DFT results

[HSE] tetragonal Al2FeB2 in P4/mbm, neutral antisite Al on the Fe sublattice (Al_Fe), 40-atom simulation cell: DOS near EF (about ±0.4 eV) = 0.182 states/eV per atom, spin polarisation in the vicinity of the Fermi level = -15.72 %, total spin magnetic moment of the cell = 7.257 μB, largest local spin magnetic moment μ_spin = 1.706 μB
[LDA] triclinic BiTeSe4 in P-1: DOS near EF (about ±0.4 eV) = 0.546 states/eV per atom
[LAK] tetragonal Ta2VSi2 in P4/mbm: DOS near EF (about ±0.4 eV) = 0.534 states/eV per atom
[r²SCAN] cubic AgRhCa6Sr2 in Fm-3m, La at the Sr position (La_Sr), 1 out of 8: DOS near EF (about ±0.4 eV) = 0.797 states/eV per atom
[r2SCAN-L] La2Pt2Mg in P4/mbm: DOS near EF (about ±0.4 eV) = 0.733 states/eV per atom
[HISS] CuO in P42/mmc, Ge substituting for O, 1 in 16: DOS near EF (about ±0.4 eV) = 0.316 states/eV per atom
[optB88-vdW] Ir3Pt in P4/mmm: DOS near EF (about ±0.4 eV) = 1.081 states/eV per atom
[r²SCAN] tetragonal GaPd14V in P4/mmm, neutral Pd vacancy (Vac_Pd) (site 2 of 5), 32-atom simulation cell: DOS near EF (about ±0.4 eV) = 1.110 states/eV per atom, spin polarisation in the vicinity of the Fermi level = 20.58 %, largest local spin magnetic moment μ_spin = 1.715 μB
[MS-B86bl] SrCa2YSe4 in P2/m, neutral Y vacancy, 32-atom cell: DOS near EF (about ±0.4 eV) = 0.156 states/eV per atom
[r2SCAN+D3(BJ)] 1T-niobium disulfide, Zn at the Nb position (Zn_Nb), 25% Zn doping: DOS near EF (about ±0.4 eV) = 0.328 states/eV per atom
[r2SCAN+SOC] monoclinic Nb4TaSe2S2 in C2/m, neutral S self-interstitial (S_i), 27-atom simulation cell: DOS near EF (about ±0.4 eV) = 0.471 states/eV per atom
[GGA-PBEsol] tetragonal PbSn3 in I-42d: DOS near EF (about ±0.4 eV) = 0.512 states/eV per atom, maximum phonon frequency at Γ (simulation cell) = 137.5 1/cm, mixing energy relative to Sn and Pb in the I41/amd structure = 8.008 meV/atom